The reaction TiCl4 → TiCl3* + Cl* (dissociative adsorption) on Ru(0001) clean surface (1.01 nm² surface cell) was studied in rev-vdW-DF2//r²SCAN+rVV10 (remark: r2SCAN+rVV10 missed its lab check on barriers; a higher saddle may lie on the way; other bonds change too; the saddle covers only a later part of the step; the saddle covers only part of the step), where its reverse barrier equals 0.15 eV. Within DFT-HSE06, silicon dangling bond with two Si neighbors and one O neighbor, near the interface between Si(001) and HfO₂ (0.4 Å into the Si from interface 1, the upper (001) face of Si against HfO2, total charge 0, reaction: Si-H → bare Si + H in a nearby bond) (remark: one path at one site in one model; the products have a lower arrangement; this method missed its lab check) is found to have a reverse barrier of 0.15 eV and a reaction energy (final less initial state) of 2.67 eV. Within ωB97M-V//r²SCAN+rVV10, the etch step *InCl + HCl(g) → *InCl-Cl + H (on 1 P), where Cl is shared with In (HCl splitting its H-Cl bond; once the site has reacted with 1 HCl) on pristine InP(110) surface (1.47 nm² surface cell) (remark: not checked against measurements; a higher saddle may lie on the way; the product is barely a minimum; the saddle covers only a later part of the step; the saddle covers only part of the step) is found to have a reverse barrier of 0.00 eV. Within r²SCAN+rVV10, the reaction ZrCl4 → ZrCl3* + Cl* (dissociative adsorption) on Si(100) p(2×2) with buckled dimers and no adsorbates (1.18 nm² supercell) (remark: this method missed its lab check on barriers; a higher saddle may lie on the way; the saddle covers only a later part of the step; the saddle covers only part of the step) is found to have a reverse barrier of 0.04 eV.